| Crystal | Space group | Case | Functional | Remark | Result |
|---|---|---|---|---|---|
| NaLiRaSnTe4 | I-4 | - | M06-2X | - | calculated band gap 4.04 eV |
| full-Heusler AlFeCo₂ | - | +0.8% biaxial strain in the (110) plane | EAM (force field) | - | energy relative to the unstrained structure 1.425 meV per atom; average in-plane normal stress (+ tensile, − compressive) 2.298 GPa |
| SnCoAu₂ | F4̄3m | - | MACE-MPA-0 (machine-learned potential) | without LO-TO splitting | highest phonon wavenumber at q = 0 (without LO–TO splitting) 136 1/cm |
| ordered Sr₀.₅Ca₀.₅O | R3̄m | +2% biaxial strain in the (0001) plane | TASK | - | harmonic mean of the directional hole effective masses 0.953 mₑ |
| chalcopyrite MgGeAs₂ | - | - | TASK | - | harmonic mean of the directional hole effective masses 0.263 mₑ |
| GaIn₅P₃Sb₃ | P3m1 | - | DFT (PBEsol) | - | mean atomic volume 28.9 Å^3/atom |
| HgAgRbSe₂ | I4̄m2 | - | hybrid DFT (HSE06) | - | calculated band gap 0.94 eV |
| CuMo | Pmma | - | WC | - | density of states within about 0.2 eV of the Fermi energy 0.743 states/eV per atom; average electron speed at the Fermi level 3.777 10⁵ m/s |
| VHfSi | P6̄2m | - | DFT (PBEsol) | - | calculated band gap 0.00 eV |
| AlRhCo₂ | P4/mmm | - | RPA@PBEsol | doubtful: it includes the strain energy of another functional's geometry | formation energy from the elements -0.29 eV atom⁻¹ |
| ZrAgNO | P4/mmm | at 5 GPa | DFT (PBEsol) | - | density of states within about 0.2 eV of the Fermi energy 0.221 states/eV per atom; average electron speed at the Fermi level 6.533 10⁵ m/s |
| HfRb₂Cl₄Br₂ | C2/m | on the lattice of Cs2HfCl4Br2 | hybrid DFT (HSE06) | doubtful | electron effective mass 1.96 mₑ |